tetragonal GeSe2 (I-42d, tetragonal) was studied in LAK, where its mean atomic volume equals 29.3 Å^3/atom.